Calculated properties

Crystal; System; Method; Remark; Energy relative to the bulk hexagonal (P-3m1) phase and free H2O at 0 K [meV per cation]
a free-standing (01-11) film of 6 cation layers cut from hexagonal (P-3m1) La2O3; indexed on a 3.9 × 3.9 × 6.1 Å cell, 2×1 cell, with 1 H2O taken up on each face per 55 Å² cell; PBEsol on r2SCAN+rVV10 geometries; not checked against measurements; 73.8